formula  space group  system  functional  formation energy [eV]
InGaAl2O6  Cm, monoclinic  neutral antisite In on the Al sublattice (In(Al)) (site 1 of 2), pure-element reservoirs, 30-atom supercell  MACE-MPA-0 (machine-learned potential)  4.30